Simulation summary

TaB2 in P6/mmm, Re migration by the vacancy mechanism, on Ta's site, paired with a vacancy of Ta; PBEsol on r2SCAN geometries (remark: not checked against measurements; activation energies built on it missed their lab check); migration barrier (within the (001) plane) 5.26 eV; upper bound on the migration barrier (in all three dimensions) 8.09 eV; top of the highest hop in which the guest moves (above the lowest guest-vacancy pair) 4.13 eV
MgZnO₂ (Pmc21) with 6.25% of the Mg sites occupied by Ga (1.3×10²¹ cm⁻³), ordered alloy, periodic array of neutral dopants, at the undoped r2SCAN lattice, no spin-orbit coupling; r2SCAN (remark: not checked against measurements); shift of the valence band edge on doping (aligned at the host's cores) -0.042 eV; spectral weight kept by the valence band edge 97 %; share of the valence band edge on Ga 0.2 %; shift of the conduction band edge on doping (aligned at the host's cores) -0.173 eV; spectral weight kept by the conduction band edge 97 %; share of the conduction band edge on Ga 3.8 %
thermal ALD of Al3Sc on Al/Sc-terminated Al3Sc(111) from ScBr3, then AlH(CH3)2, doses: 10 Pa for 2 s then 100 Pa for 10 s, with 5 s purges; a mean-field microkinetic model on RPBE//rev-vdW-DF2 (worse than guessing on published processes) (remark: this model missed its lab check; saturation is unsure, as dense layers rebuild the surface; growth, off the film's composition, with solid C favoured; the co-reactant alone keeps depositing its own metal); net Sc growth per cycle (200 °C) 0.24 atoms/nm²
4H-SiC, scandium–oxygen defect pair (Sc_{Si}–Oᵢ), 4H polytype, charge 0, spin 1/2, on the quasi-cubic site of Si, about Cs symmetry; HSE06; net spin on all the C atoms 0.80 electrons; net spin on all the O atoms 0.08 electrons; net spin on all the Sc atoms 0.07 electrons; net spin on all the Si atoms 0.05 electrons